compound  case  theory  remark  result
Co(CH2CHCH2)(CO)3* + O* -> Co(CH2CHCH)(CO)3* + OH* on Co (0001)  -  rev-vdW-DF2  -  C-H separation at the saddle point for the dissociating bond 1.47 Å; dTS(H-O), forming bond 1.25 Å; rigid-slab imaginary frequency at the first-order saddle point, given as a positive number 1501 cm^-1; total net Bader charge of the adsorbed species in the TS geometry -1.95 e; change in forward activation energy on including zero-point energy -0.14 eV
CH3C(C)CH2* → CH3C(C)CH* + H* on Ni(111)  -  rev-vdW-DF2  -  C-H separation at the saddle point for the dissociating bond 1.70 Å; rigid-slab imaginary frequency at the first-order saddle point, given as a positive number 852 cm^-1; total net Bader charge of the adsorbed species in the TS geometry -0.65 e; change in forward activation energy on including zero-point energy -0.14 eV
elementary step CH2CC* + * → CHCC* + H* on RuAl(100) with Al termination  -  rev-vdW-DF2  -  C-H separation at the saddle point for the dissociating bond 1.52 Å; rigid-slab imaginary frequency at the first-order saddle point, given as a positive number 1287 cm^-1; total net Bader charge of the adsorbed species in the TS geometry -2.11 e; change in forward activation energy on including zero-point energy -0.19 eV
the reaction CH3CHO* → CH3CO* + H* on Ru(0001)  -  rev-vdW-DF2  -  C-H separation at the saddle point for the dissociating bond 1.43 Å; rigid-slab imaginary frequency at the first-order saddle point, given as a positive number 489 cm^-1; total net Bader charge of the adsorbed species in the TS geometry -0.53 e; change in forward activation energy on including zero-point energy -0.13 eV
surface reaction CH3NH2(a) → CH2NH2(a) + H(a) on the Si termination of HfSi(210) (unit cell axes b < c < a)  -  rev-vdW-DF2  -  C-H separation at the saddle point for the dissociating bond 1.71 Å; rigid-slab imaginary frequency at the first-order saddle point, given as a positive number 927 cm^-1; total net Bader charge of the adsorbed species in the TS geometry -0.43 e; change in forward activation energy on including zero-point energy -0.19 eV
CHCHCHCHC* -> CCHCHCHC* + H* on γ-TiAl(110) with Al termination  -  rev-vdW-DF2  -  C-H separation at the saddle point for the dissociating bond 1.58 Å; rigid-slab imaginary frequency at the first-order saddle point, given as a positive number 937 cm^-1; total net Bader charge of the adsorbed species in the TS geometry -3.86 e; change in forward activation energy on including zero-point energy -0.14 eV
CH2CC* → CHCC* + H* on Mo(321)  -  rev-vdW-DF2  -  C-H separation at the saddle point for the dissociating bond 1.57 Å; rigid-slab imaginary frequency at the first-order saddle point, given as a positive number 886 cm^-1; total net Bader charge of the adsorbed species in the TS geometry -1.67 e; change in forward activation energy on including zero-point energy -0.14 eV
reaction Mo(Cp)* → Mo(cyclo[CCHCHCHCH])* + H* on Si-terminated Mo3Si(110)  -  rev-vdW-DF2  -  C-H separation at the saddle point for the dissociating bond 1.66 Å; rigid-slab imaginary frequency at the first-order saddle point, given as a positive number 597 cm^-1; total net Bader charge of the adsorbed species in the TS geometry -0.27 e; change in forward activation energy on including zero-point energy -0.16 eV
the reaction CH3CH2O* → CH3CHO* + H* on Rh(111)  -  rev-vdW-DF2  -  C-H separation at the saddle point for the dissociating bond 1.50 Å; rigid-slab imaginary frequency at the first-order saddle point, given as a positive number 731 cm^-1; total net Bader charge of the adsorbed species in the TS geometry -0.33 e; change in forward activation energy on including zero-point energy -0.17 eV
CHNH2* → CNH2* + H* on the Si-terminated tetragonal WSi2(112) surface  -  rev-vdW-DF2  -  C-H separation at the saddle point for the dissociating bond 1.58 Å; rigid-slab imaginary frequency at the first-order saddle point, given as a positive number 712 cm^-1; total net Bader charge of the adsorbed species in the TS geometry -1.40 e; change in forward activation energy on including zero-point energy -0.15 eV
elementary step CH3C* + * → CH2C* + H* on CoSi2(111) with Si termination  -  rev-vdW-DF2  -  C-H separation at the saddle point for the dissociating bond 1.61 Å; rigid-slab imaginary frequency at the first-order saddle point, given as a positive number 1070 cm^-1; total net Bader charge of the adsorbed species in the TS geometry -1.15 e; change in forward activation energy on including zero-point energy -0.16 eV
elementary step CH3CH* + * → CH2CH* + H* on NbSi2(10-12) with Si termination  -  rev-vdW-DF2  -  C-H separation at the saddle point for the dissociating bond 1.59 Å; rigid-slab imaginary frequency at the first-order saddle point, given as a positive number 810 cm^-1; total net Bader charge of the adsorbed species in the TS geometry -1.12 e; change in forward activation energy on including zero-point energy -0.13 eV
loss of one H atom from adsorbed C2H5 to the surface, forming C2H4* and H*, on Al-terminated CuAl2(001) (θ phase)  -  rev-vdW-DF2  -  C-H separation at the saddle point for the dissociating bond 1.98 Å; rigid-slab imaginary frequency at the first-order saddle point, given as a positive number 230 cm^-1; total net Bader charge of the adsorbed species in the TS geometry -0.84 e; change in forward activation energy on including zero-point energy -0.16 eV
elementary step N(CH3)2* + * → CH3NCH2* + H* on Al3Ta(110) with Al termination  -  rev-vdW-DF2  -  C-H separation at the saddle point for the dissociating bond 1.99 Å; rigid-slab imaginary frequency at the first-order saddle point, given as a positive number 177 cm^-1; total net Bader charge of the adsorbed species in the TS geometry -0.89 e; change in forward activation energy on including zero-point energy -0.16 eV
the reaction cyclo[CH2CHCHCHCHCHCHCH]* + O* → cyclo[CHCHCHCHCHCHCHCH]* + OH* on Cu(111)  -  rev-vdW-DF2  -  C-H separation at the saddle point for the dissociating bond 1.28 Å; dTS(H-O), forming bond 1.36 Å; rigid-slab imaginary frequency at the first-order saddle point, given as a positive number 991 cm^-1; total net Bader charge of the adsorbed species in the TS geometry -1.16 e; change in forward activation energy on including zero-point energy -0.13 eV
decomposition of chemisorbed or physisorbed CH3C(CH2)NCCH to surface-bound CH3C(CH)NCCH and H on Co/Si-terminated CoSi(100)  -  rev-vdW-DF2  -  C-H separation at the saddle point for the dissociating bond 1.55 Å; rigid-slab imaginary frequency at the first-order saddle point, given as a positive number 752 cm^-1; total net Bader charge of the adsorbed species in the TS geometry -1.50 e; change in forward activation energy on including zero-point energy -0.13 eV
the reaction CH2CCH2* → CH2CCH* + H* on Mo/N-terminated β-Mo2N(001)  -  rev-vdW-DF2  -  C-H separation at the saddle point for the dissociating bond 1.73 Å; rigid-slab imaginary frequency at the first-order saddle point, given as a positive number 656 cm^-1; total net Bader charge of the adsorbed species in the TS geometry -1.16 e; change in forward activation energy on including zero-point energy -0.12 eV
the reaction CH3CHCH* → CH2CHCH* + H* on Ni/Si-terminated NiSi(111)  -  rev-vdW-DF2  -  C-H separation at the saddle point for the dissociating bond 1.75 Å; rigid-slab imaginary frequency at the first-order saddle point, given as a positive number 885 cm^-1; total net Bader charge of the adsorbed species in the TS geometry -1.95 e; change in forward activation energy on including zero-point energy -0.16 eV
dissociation of adsorbed CH3CH2CH3 into adsorbed CH3CH2CH2 and an adsorbed H atom on Si-terminated MnP-type RhSi(011) (axes b < a < c)  -  rev-vdW-DF2  -  C-H separation at the saddle point for the dissociating bond 1.49 Å; rigid-slab imaginary frequency at the first-order saddle point, given as a positive number 1140 cm^-1; total net Bader charge of the adsorbed species in the TS geometry -0.32 e; change in forward activation energy on including zero-point energy -0.14 eV
the reaction CH3CH2CH2* → CH3CHCH2* + H* on Si-terminated tetragonal MoSi2(112)  -  rev-vdW-DF2  the barrier may be too low, as DFT didn't follow the whole path  C-H separation at the saddle point for the dissociating bond 1.98 Å; rigid-slab imaginary frequency at the first-order saddle point, given as a positive number 410 cm^-1; total net Bader charge of the adsorbed species in the TS geometry -0.70 e; change in forward activation energy on including zero-point energy -0.19 eV
reaction chd* → cyclo[CH2CHCHCHCHCH]* + H* on Al-terminated Al3Ti(110)  chd: 1,3-cyclohexadiene  rev-vdW-DF2  -  C-H separation at the saddle point for the dissociating bond 1.59 Å; rigid-slab imaginary frequency at the first-order saddle point, given as a positive number 1120 cm^-1; total net Bader charge of the adsorbed species in the TS geometry -0.87 e; change in forward activation energy on including zero-point energy -0.18 eV
CH3CHC(O)CHCCC* + O* -> CH2CHC(O)CHCCC* + OH* on Ir (211)  -  rev-vdW-DF2  -  C-H separation at the saddle point for the dissociating bond 1.32 Å; dTS(H-O), forming bond 1.30 Å; rigid-slab imaginary frequency at the first-order saddle point, given as a positive number 1229 cm^-1; total net Bader charge of the adsorbed species in the TS geometry -1.56 e; change in forward activation energy on including zero-point energy -0.14 eV
elementary step CH3OH* + * → CH2OH* + H* on TaSi2(10-12) with Si termination  -  rev-vdW-DF2  -  C-H separation at the saddle point for the dissociating bond 1.68 Å; rigid-slab imaginary frequency at the first-order saddle point, given as a positive number 688 cm^-1; total net Bader charge of the adsorbed species in the TS geometry -0.48 e; change in forward activation energy on including zero-point energy -0.17 eV
elementary step CH3N(CH3)CH2CHN(CH3)CH3* + * → CH3N(CH3)CH2CHN(CH2)CH3* + H* on NiSi2(111) with Si termination  -  rev-vdW-DF2  -  C-H separation at the saddle point for the dissociating bond 1.87 Å; rigid-slab imaginary frequency at the first-order saddle point, given as a positive number 449 cm^-1; total net Bader charge of the adsorbed species in the TS geometry -0.72 e; change in forward activation energy on including zero-point energy -0.16 eV
surface reaction CH3C(CH3)N(a) → CH3C(CH2)N(a) + H(a) on the N termination of ε-TaN(10-11)  -  rev-vdW-DF2  -  C-H separation at the saddle point for the dissociating bond 1.54 Å; rigid-slab imaginary frequency at the first-order saddle point, given as a positive number 995 cm^-1; total net Bader charge of the adsorbed species in the TS geometry -1.06 e; change in forward activation energy on including zero-point energy -0.12 eV
decomposition of chemisorbed or physisorbed CHNH2 to surface-bound CNH2 and H on Al/Ni-terminated NiAl(110)  -  rev-vdW-DF2  -  C-H separation at the saddle point for the dissociating bond 1.55 Å; rigid-slab imaginary frequency at the first-order saddle point, given as a positive number 702 cm^-1; total net Bader charge of the adsorbed species in the TS geometry -0.61 e; change in forward activation energy on including zero-point energy -0.18 eV
reaction cyclo[CH2CH2CHCHCH]* → CpH* + H* on Si-terminated IrSi(011) (axes b < a < c)  -  rev-vdW-DF2  -  C-H separation at the saddle point for the dissociating bond 1.76 Å; rigid-slab imaginary frequency at the first-order saddle point, given as a positive number 408 cm^-1; total net Bader charge of the adsorbed species in the TS geometry -0.98 e; change in forward activation energy on including zero-point energy -0.19 eV